Simulation summary

compound & symmetry & case & functional & remark & result \\
\hline
Ba1 O6 Ru2 Sr1 & Amm2, #38 & -0.75% biaxial strain in the (100) plane & MACE-MPA-0 (machine-learned potential) & - & strain energy 1.105 meV per atom; mean in-plane stress σ$_{∥}$ (positive = tensile) -1.785 GPa \\
layered LCO & - & +3% uniaxial deformation along [0001] & SevenNet-0 (machine-learned potential) & - & strain energy 2.350 meV per atom; uniaxial stress (tension positive) 3.102 GPa \\
Co2 Fe3 Ni1 & Cmmm, #65 & -1% uniaxial strain along [010] & MACE-MPA-0 (machine-learned potential) & doubtful: it relaxed to a cell whose proportions differ from the given one's by over 8% & strain energy 0.720 meV per atom; uniaxial stress (tension positive) -1.936 GPa \\
La2 N1 P1 & R$\bar{3}$m, #166 & -1% biaxial strain in the (0001) plane & PBE & - & strain energy 2.362 meV per atom; mean in-plane stress σ$_{∥}$ (positive = tensile) -1.642 GPa \\
Ge1 S1 & - & freestanding sheet, +3% biaxial strain in its plane & MACE-MPA-0 (machine-learned potential) & - & strain energy 9.285 meV per atom; mean in-plane 2D stress (positive = tensile) 1.084 N/m \\
Mo1 S6 W2 & - & freestanding sheet, +1.2% uniaxial strain along a shortest lattice vector & PBEsol & - & strain energy 1.635 meV per atom; uniaxial stress (tension positive) 1.632 N/m \\
Ge2 O6 Ti1 Zr1 & R3m, #160 & +2.4% uniaxial strain along [0001], other dimensions held & PBE & - & strain energy 2.552 meV per atom; uniaxial stress (tension positive) 2.782 GPa \\
F1 Nb1 P1 & Cmmm, #65 & -1.2% uniaxial strain along [010] & PBEsol & doubtful & strain energy 2.395 meV per atom \\
ordered Si$_{0.5}$Ge$_{0.5}$ & P$\bar{3}$m1, #164 & +1.6% biaxial strain in the (11-20) plane & BLYP & - & strain energy 5.022 meV per atom; mean in-plane stress σ$_{∥}$ (positive = tensile) 2.174 GPa \\
Ge1 Mo1 Si3 Ta1 & Amm2, #38 & -1.5% biaxial strain in the (001) plane & PET-OMAD-S (machine-learned potential) & - & strain energy 7.524 meV per atom; mean in-plane stress σ$_{∥}$ (positive = tensile) -5.772 GPa \\
Co1 Fe14 Ni1 & Cmmm, #65 & +2% biaxial strain in the (001) plane, other dimensions held & PBEsol & doubtful & strain energy 10.96 meV per atom \\
H1 O1 Rb1 & Cmcm, #63 & +3% shear strain between [010] and [001] & PET-MAD-S 1.6+D3(BJ) (machine-learned potential) & - & strain energy 0.178 meV per atom; shearing stress 0.129 GPa \\